First-principles data

[rev-vdW-DF2] cesium gold telluride (CsAuTe) [Pmma, No. 51]: formation energy from the elements = -0.70 eV/atom
[PBE] thallium tantalum sulfide (Tl3TaS4) [R3c, No. 161]: formation energy from the elements = -0.71 eV/atom
[r²SCANh] LaAuOS [P4/nmm, No. 129]: formation energy from the elements = -2.08 eV/atom
[PBE] Li2MgSiO4 [Pc]: formation energy from the elements = -2.60 eV/atom
[PBE] chromium rhodium nitride (Cr3RhN) [Pm-3m, No. 221]: formation energy from the elements = -0.27 eV/atom
[PBEsol] intermetallic IrZnGa [Fdd2, No. 43]: formation energy from the elements = -0.36 eV/atom
[PBE] CsCo2S2 [I4/mmm]: formation energy from the elements = -0.61 eV/atom
[r²SCAN+rVV10] barium nickel carbide (BaNiC2) [Cmcm, No. 63]: formation energy from the elements = -0.12 eV/atom